Calculated properties

PBEsol ΔSCF on r2SCAN+rVV10 geometries run on dried amorphous SiO2, with strained, exposed Si and 1.4 free OH per nm², C atom (bonded to 2 H and 2 C) of intact adsorbed Si(nPr)(OMe)3, coverage 0.69 per nm² (remark: its lab check passed, but had no case like this; one small patch, and a learned potential made the glass; the surface is metastable, as it has a lower form) finished: core-level C 1s binding energy (from the vacuum level of the adsorbate-free surface, calibrated to one measured line) = 291.29 eV
PBEsol ΔSCF on r2SCAN+rVV10 geometries run on O-covered Ir(111) (0.25 ML, fcc sites, 2×2), C atom (in C10H9Ru; bonded to 2 C and Ru, and to Ir of the surface) of the adsorbed product of the step RuCp2 → C10H9Ru* + H* (RuCp2 dissociates at a C-H bond of a ring), 0.98 nm⁻² coverage (remark: its lab check passed, but had no case like this; the product may have lower forms) finished: core-level C 1s binding energy (from the Fermi level, calibrated to one measured line) = 283.86 eV
r2SCAN ΔSCF on r2SCAN+rVV10 geometries run on clean Rh(111), C atom (bonded to F and 2 C, and to Rh of the surface; one of 2 alike) of intact adsorbed hexafluorobutadiene, 1.01 nm⁻² coverage (remark: its lab check passed, but had no case like this) finished: core-level C 1s binding energy (from the Fermi level, calibrated to one measured line) = 285.28 eV
HSE06 ΔSCF on r2SCAN+rVV10 geometries run on clean (0001) face of Al2O3 in the alpha phase, C atom (in C2H6N; bonded to 3 H and N; one of 2 alike) of reacted SiMe2(NMe2)2 (split into C4H12NSi (on Al and O) and C2H6N (on Al)), 0.73 nm⁻² coverage (remark: its lab check passed, but had no case like this; other products may be lower) finished: core-level C 1s binding energy (from the vacuum level of the adsorbate-free surface, calibrated to one measured line) = 289.88 eV
r2SCAN ΔSCF on r2SCAN+rVV10 geometries run on clean, distorted cubic TaN(100) surface, C atom (bonded to H and 2 C, and to Ta of the surface; C-C 1.37 to 1.49 Å, C-surface Ta 2.78 Å; one of 2 alike) of intact adsorbed pyridine, 0.65 nm⁻² coverage (remark: its lab check passed, but had no case like this; the thin slab distorts; the surface is metastable, as it has a lower form; the slab is probably too thin, so it may be 0.4 eV off) finished: core-level C 1s binding energy (from the Fermi level, calibrated to one measured line) = 284.60 eV
RPBE ΔSCF on r2SCAN+rVV10 geometries run on ruthenium (0001) bearing a complete H adlayer in the fcc positions, C atom (in C9H24NO3Si, which has no bond to the surface; bonded to 2 H, O and C; 4.1 Å above the adsorbate-free surface's top heavy atom; one of 2 alike) of reacted (3-aminopropyl)triethoxysilane (turned into C9H24NO3Si (with H from the slab, with no bond to the surface)), 0.63 nm⁻² coverage (remark: its lab check passed, but had no case like this; other products may be lower; the hole is probably overscreened in this small cell) finished: core-level C 1s binding energy (from the Fermi level, calibrated to one measured line) = 287.21 eV
r2SCAN ΔSCF on r2SCAN+rVV10 geometries run on β-Si3N4(0001) termination carrying 6.0 NH2 + 6.0 NH per nm², C atom (in C7H9Ru; bonded to 3 C and Ru) of the adsorbed product of the step N-H* + Ru(EtCp)2 → N-Ru(EtCp)* + EtCpH, 0.67 nm⁻² coverage (remark: its lab check passed, but had no case like this; the product may have lower forms) finished: core-level C 1s binding energy (from the vacuum level of the adsorbate-free surface, calibrated to one measured line) = 288.99 eV
RPBE ΔSCF on r2SCAN+rVV10 geometries run on 0.5 ML O(3-fold hollow)/Mo(110)-(2×1), C atom (bonded to 3 F and C; one of 2 alike) of intact adsorbed hexafluoroacetylacetone (enol), 0.89 nm⁻² coverage (remark: its lab check passed, but had no case like this; at best metastable, as a reacted form is lower) finished: core-level C 1s binding energy (from the Fermi level, calibrated to one measured line) = 291.43 eV
r2SCAN ΔSCF on r2SCAN+rVV10 geometries run on pristine C54 TiSi2(001), C atom (in C4F5; bonded to 2 F and 2 C; one of 2 alike) of reacted octafluorocyclobutane (split into F (on Ti), C4F5 (on Ti) and 2 × F (on Si and Ti)), 0.64 nm⁻² coverage (remark: its lab check passed, but had no case like this; the thin slab distorts; the surface is metastable, as it has a lower form; other products may be lower) finished: core-level C 1s binding energy (from the Fermi level, calibrated to one measured line) = 289.06 eV
HSE06 ΔSCF on r2SCAN+rVV10 geometries run on hydroxylated m-HfO2(-111) slab with 2.3 singly coordinated and 2.3 bridge-bonded OH groups per nm² of surface, C atom (bonded to 2 F and 2 C; one of 4 alike) of intact adsorbed octafluorocyclobutane, 0.76 nm⁻² coverage (remark: its lab check passed, but had no case like this) finished: core-level C 1s binding energy (from the vacuum level of the adsorbate-free surface, calibrated to one measured line) = 296.89 eV
PBEsol ΔSCF on r2SCAN+rVV10 geometries run on gaseous trimethylphosphine (PMe3), C atom (bonded to 3 H and P; one of 3 alike), isolated, in vacuum finished: core-level C 1s binding energy (from the vacuum level, calibrated to one measured line) = 290.33 eV, core-level C 1s binding-energy shift (relative to C bonded to 4 H in gaseous CH4) = -0.51 eV
r2SCAN ΔSCF on r2SCAN+rVV10 geometries run on bare, unpassivated (110) RuAl, C atom (bonded to 2 H and 2 C) of intact adsorbed EtCOOH, 1.00 nm⁻² coverage (remark: its lab check passed, but had no case like this) finished: core-level C 1s binding energy (from the Fermi level, calibrated to one measured line) = 285.08 eV